Simulation summary

## V3Si5Ge (C2, no. 5)
DFT (r2SCAN) results
mean distance from Ge to its 10 nearest neighbours: 2.594 Å
mean distance from Si to its 10 nearest neighbours: 2.580 Å